DFT results

GeO₈SiSn₂ [#5], under uniaxial strain of -1.5% in the [100] direction | MACE-MPA-0 (machine-learned potential) | elastic strain energy 0.299 meV per atom | uniaxial stress (tension positive) -0.342 GPa
Al₂AsSb [#160], under biaxial strain of +1.5% in the (0001) plane, other dimensions fixed | PBE+D3 | elastic strain energy 5.234 meV per atom | ⟨σ∥⟩ (tension positive) 2.043 GPa